[r²SCAN molecular dynamics] zinc-blende ZnS(110), with one H2S for each top Zn, a third of them split into SH and H, recoil ejection of Zn(SH) from the surface, Zn(SH) recoiling as a unit along the outward normal, bound to the surface by 3 Zn–S bonds, its Zn initially 2.71 Å below the uppermost atom, 1.22 nm² supercell at 0 K (remark: not checked against measurements): estimated residual outward kinetic energy of Zn(SH) after escape, for a recoil energy of 10.83 eV = 0.23 eV, estimated residual outward kinetic energy of Zn(SH) after escape, for a recoil energy of 11.79 eV = 3.42 eV